## Ni3Cu2Ga2 [C2/m]
DFT-r2SCAN results
second-order elastic constant C$_{11}$: 271 GPa
second-order elastic constant C$_{12}$: 160 GPa
second-order elastic constant C$_{13}$: 105 GPa
second-order elastic constant C$_{22}$: 233 GPa
second-order elastic constant C$_{23}$: 116 GPa
second-order elastic constant C$_{33}$: 248 GPa

## Pt5In [C2/m]
DFT-r2SCAN results
second-order elastic constant C$_{44}$: 57.8 GPa
second-order elastic constant C$_{55}$: 57.0 GPa
second-order elastic constant C$_{66}$: 60.0 GPa
second-order elastic constant C$_{15}$: 14.8 GPa
second-order elastic constant C$_{25}$: -15.5 GPa
second-order elastic constant C$_{35}$: -0.1 GPa